Simulation summary

Compound  Symmetry  Method  Remark  Result
Cd₃Al₂Se₆  R3  GGA-PBEsol  -  θD from elastic constants 196.7 K
Al7As4Sb3  R3m  GGA-PBEsol  -  volume per atom 25.5 A^3/atom
Hf₂ZrSnSe₄S₄  C2/m  vdW-DF  doubtful: it includes the strain energy of another functional's geometry  E_f -1.25 eV per atom
Cu₆SnWSe₄S₄  Imm2  r²SCAN  -  electron band mass 0.15 m₀